With r2SCAN, we obtain for In [I4/mmm] (body-centred tetragonal structure, in tension along [100], other stresses relaxed) (remark: in r2SCAN the structure is unstable, or nearly so, even before it's strained; past the peak, where the crystal may have given way) a distance between the In-In neighbours that the load stretches most (at 2.8% tensile strain) of 3.318 Å.